Calculated properties

Within B3LYP-D4/C-PCM, the aqueous cleavage of the Si-N bond of SiF3-N(SiH3)2 (a cluster model of silicon nitride) by acid hydrolysis with H3O⁺ (1 further explicit water, etchant at 1 mol/L, associative path) (remark: this method missed its lab check; with so few waters the barrier may be far off; ωB97M-V's Si-N barriers are far below those from measured etch rates) is found to have a rise in G at 25 °C evaluated between the same two points as the ωB97M-V barrier of 93.4 kJ mol⁻¹. Within B3LYP-D4/C-PCM, the aqueous cleavage of the Hf-O bond of Hf(OH)3-OAl(OH)2(H2O) (a cluster model of doped or mixed HfO2) by OH⁻ (3 further explicit waters, etchant at 1 mol/L, hydrolysis) (remark: this method missed its lab check; the metal has fewer neighbors than in many solids, so may react far more easily than its film; the metal may hold too few waters; ωB97M-V's barriers on metals are below measured ones; forms with a further bridge, which can be much lower, were left out) is found to have a rise in G at 25 °C evaluated between the same two points as the ωB97M-V barrier of 50.7 kJ mol⁻¹. the aqueous-phase reaction in which H2O2 oxidizes the Ge-H bond of a Ge(SiH3)2(OH)-H cluster used to model SiGe (3 extra explicit H2O, [etchant] = 1 M, multistep oxidation pathway) was studied in B3LYP-D4/C-PCM (remark: this method missed its lab check; ωB97M-V's barriers for Ge and SiGe are far above those from measured etch rates), where its rise in G at 25 °C evaluated between the same two points as the ωB97M-V barrier equals 139.3 kJ mol⁻¹. the aqueous cleavage of the Si-O bond of SiF3-OSO2OH (a cluster model of SiO2 in sulfuric acid) by water (helped by H3PO4) (plus 3 explicit H2O, etchant conc. 1 M, proceeding associatively) was studied in B3LYP-D4/C-PCM (remark: this method missed its lab check; a lower path may exist), where its rise in G at 25 °C evaluated between the same two points as the ωB97M-V barrier equals 26.2 kJ mol⁻¹. the reaction of the SiGe oxide model cluster Si(OH)3-OGe(OH)3 with H3PO4 and H3O⁺ in water that breaks the Si–O bond (3 additional explicit water molecules, 1 M preassociated etchant, associative pathway) was studied in B3LYP-D4/C-PCM (remark: this method missed its lab check), where its rise in G at 25 °C evaluated between the same two points as the ωB97M-V barrier equals 43.0 kJ mol⁻¹. the aqueous cleavage of the Zn-O bond of Zn(OH)(H2O)2-OSn(OH)3 (a cluster model of an oxide of In, Ga, Zn or Sn, such as IGZO or ITO) by H2O2 (keeping its O-O bond) (3 additional explicit water molecules, 1 M etchant, pathway in which the metal first binds the incoming group) was studied in B3LYP-D4/C-PCM (remark: this method missed its lab check; the metal has fewer neighbors than in many solids, so may react far more easily than its film; the metal may hold too few waters; ωB97M-V's barriers on metals are below measured ones; forms with a further bridge, which can be much lower, were left out), where its rise in G at 25 °C evaluated between the same two points as the ωB97M-V barrier equals 43.0 kJ mol⁻¹. aqueous-phase scission of the germanium–selenium bond in GeH2(OH)-SeGeH3 (a molecular model for GeSe) by HCl (3 additional explicit water molecules, 1 M preassociated etchant, associative pathway) was studied in B3LYP-D4/C-PCM (remark: this method missed its lab check), where its rise in G at 25 °C evaluated between the same two points as the ωB97M-V barrier equals 66.8 kJ mol⁻¹. the aqueous cleavage of the Sn-O bond of Sn(CH3)(OH)2-OSn(OH)2CH3 (a cluster model of a tin-oxo resist) by H2PO4⁻ (3 additional explicit water molecules, 1 M etchant, pathway in which the metal first binds the incoming group) was studied in B3LYP-D4/C-PCM (remark: this method missed its lab check; rough, as its top isn't a saddle; the metal has fewer neighbors than in many solids, so may react far more easily than its film; the metal may hold too few waters; ωB97M-V's barriers on metals are below measured ones; forms with a further bridge, which can be much lower, were left out), where its rise in G at 25 °C evaluated between the same two points as the ωB97M-V barrier equals 34.9 kJ mol⁻¹. the aqueous SiH(SiH3)F-H + HF2⁻ reaction (Si-H cleavage, Si cluster model) (plus 3 explicit H2O, etchant conc. 1 M, proceeding associatively) was studied in B3LYP-D4/C-PCM (remark: this method missed its lab check), where its rise in G at 25 °C evaluated between the same two points as the ωB97M-V barrier equals 72.2 kJ mol⁻¹. aqueous Si-O scission with F⁻ as the etching species (SiF3-OSiH3 cluster for SiO2) (plus 3 explicit H2O, etchant conc. 1 M, proceeding associatively) was studied in B3LYP-D4/C-PCM (remark: this method missed its lab check), where its rise in G at 25 °C evaluated between the same two points as the ωB97M-V barrier equals 33.6 kJ mol⁻¹. aqueous-phase Ge–O bond cleavage by H2O in the Ge(OH)3-OSiH3 model cluster for the oxide of SiGe (1 further explicit water, in pure water, associative path) was studied in B3LYP-D4/C-PCM (remark: this method missed its lab check), where its rise in G at 25 °C evaluated between the same two points as the ωB97M-V barrier equals 78.2 kJ mol⁻¹. Within B3LYP-D4/C-PCM, the aqueous cleavage of the W-O bond of WO2(OH)-OWO2OH (a cluster model of WO3) by water (6 further explicit waters, in pure water, hydrolysis) (remark: this method missed its lab check; the metal has fewer neighbors than in many solids, so may react far more easily than its film; the metal may hold too few waters; ωB97M-V's barriers on metals are below measured ones; forms with a further bridge, which can be much lower, were left out) is found to have a rise in G at 25 °C evaluated between the same two points as the ωB97M-V barrier of 48.2 kJ mol⁻¹. Within B3LYP-D4/C-PCM, aqueous-phase scission of the molybdenum–oxygen bond in MoO2(OH)-OMoO2OH (a molecular model for MoO3) by H2SO4 (microsolvated by 3 additional H2O, c(preassociated etchant) = 1 mol/L, entering ligand first adds to the metal center) (remark: this method missed its lab check; the metal has fewer neighbors than in many solids, so may react far more easily than its film; the metal may hold too few waters; ωB97M-V's barriers on metals are below measured ones; forms with a further bridge, which can be much lower, were left out) is found to have a rise in G at 25 °C evaluated between the same two points as the ωB97M-V barrier of 41.6 kJ mol⁻¹. Within B3LYP-D4/C-PCM, aqueous-phase scission of the silicon–oxygen bond in Si(OSiH3)(OH)2-OSiH3 (a molecular model for SiO2) by H3PO4 (plus 2 explicit H2O, etchant conc. 1 M, proceeding associatively) (remark: this method missed its lab check) is found to have a rise in G at 25 °C evaluated between the same two points as the ωB97M-V barrier of 67.3 kJ mol⁻¹. the aqueous cleavage of the Hf-O bond of Hf(OSiH3)2(OH)-OSiH3 (a cluster model of a silicate of Hf) by HF with H3O⁺ (3 further explicit waters, etchant at 1 mol/L, its parts already together, a path on which the metal first binds the new group) was studied in B3LYP-D4/C-PCM (remark: this method missed its lab check; the metal has fewer neighbors than in many solids, so may react far more easily than its film; the metal may hold too few waters; ωB97M-V's barriers on metals are below measured ones; forms with a further bridge, which can be much lower, were left out), where its rise in G at 25 °C evaluated between the same two points as the ωB97M-V barrier equals 43.2 kJ mol⁻¹. the Si-Si oxidation step for Si in HF/H2O2/H2O solution (cluster model: SiH(SiH3)(OH)-SiH3) (1 mol dm⁻³ preassociated etchant, 3 further water molecules treated explicitly, oxidation in one elementary step) was studied in B3LYP-D4/C-PCM (remark: this method missed its lab check), where its rise in G at 25 °C evaluated between the same two points as the ωB97M-V barrier equals 91.4 kJ mol⁻¹.